Compound  System  Theory  Bond length d(Cr-F) [Å]  d_min(Cr–OH2) [Å]  Maximum Cr–O(water) bond length [Å]
[CrF(H2O)5]2+ in water  octahedral, quartet  B3LYP-D4/C-PCM with no outer waters  1.823  2.005  2.040